First-principles data

trigonal Hg1 Sb4 Te7 (P-3m1, no. 164) by HSE06 hybrid DFT → calculated E<sub>g</sub> (direct) 0.22 eV, bandgap calculated with spin–orbit coupling (SOC) 0.07 eV
MgNiIn (Fddd) by r2SCAN meta-GGA → E<sub>f</sub> -0.22 eV atom⁻¹
rhombohedral S1 Sb2 Te2 (R-3m, no. 166) by HSE06 hybrid DFT → calculated E<sub>g</sub> (direct) 0.34 eV, bandgap calculated with spin–orbit coupling (SOC) 0.00 eV
MnNiAs (P-62m), (11-22) surface by r2SCAN meta-GGA → specific surface energy 1.14 J/m²
fluorite-type PtSn<sub>2</sub> by r2SCAN meta-GGA → mean formation energy of a set of vacancies 0.46 eV
(101)-oriented triclinic Au1 P1 S4 surface (P-1, no. 2) by r2SCAN+rVV10 → specific surface energy 0.12 J/m²
Ti3Ni4Ga2 (R-3m) by r2SCAN meta-GGA → modulus of rigidity (G) 53 GPa, tensile modulus 142 GPa
rhombohedral Fe2 Ge3 (R-3c, no. 167) by r2SCAN meta-GGA → E<sub>f</sub> 0.20 eV atom⁻¹